DFT results

Within r2SCAN, CaRh3Ga2 (P6/mmm) is found to have a mass density of 7.91 g/cc, a formation energy with respect to competing phases of 3 meV per atom, a cohesive energy (E_coh) of 4.71 eV/atom and a total density of states (TDOS) at EF of 0.50 per eV per atom.
NiSnCl6 (P-31c, trigonal) was studied in r2SCAN+U+rVV10, where its E_f equals -1.1 eV/atom.
Within r2SCAN, a Ne(i) center in CaCu4P2 (P42/mnm, tetragonal) is found to have a total magnetic moment of the cell with one extra Ne atom relative to the pristine cell of 0.00 Bohr magnetons.
SrCuScTe3 (Cmcm, orthorhombic) was studied in r2SCAN+rVV10, where its mass density equals 5.83 g/cc, its formation energy with respect to competing phases equals -7 meV per atom and its cohesive energy (E_coh) equals 4.27 eV/atom.
Nb16H (P-4m2) (no spin) was studied in r2SCAN, where its mass density equals 8.47 g/cc, its cohesive energy (E_coh) equals 6.22 eV/atom and its total density of states (TDOS) at EF equals 1.264 per eV per atom.
Cu2CdSiTeSe3 (Cm, monoclinic) was studied in r2SCAN, where its r2SCAN high-frequency relative permittivity equals 8.89.
Nb13Pt3 (Amm2) was studied in r2SCAN, where its theoretical VBM–CBM gap equals 0.0 eV.
Within the study of doping limits (r2SCAN, against HSE06's band edges), NaCuZrSe3 (Cmcm) is found to have an n-type dopability limit below the conduction-band minimum (CBM) of 0.17 eV and an EF − EV at the p-type doping limit of -0.43 eV.